Calculated properties

Q: What does HSE06 ΔSCF on r2SCAN+rVV10 geometries give for a surface Zr atom (bonded to 6 O, and to F of the adsorbate; 1.3 Å below the adsorbate-free surface's top heavy atom) beside reacted SiMe3F (split into C3H9Si (on O) and F (on Zr)) on clean (-111)-oriented monoclinic ZrO₂ surface (at a coverage of 0.75/nm²) (remark: its lab check passed, but had no case like this; other products may be lower; less sure for a transition metal in a compound)?
A: The core-level Zr 3d5/2 binding-energy shift (relative to the substrate's own line) is 0.13 eV.